DFT results

Q: What does GAM give for HgZn2Cd2STe4 (C2)?
A: The energy of mixing ΔE_mix (reference states: HgZn4STe4 and HgCd4STe4, both in space group I-4) is 2.548 meV atom⁻¹.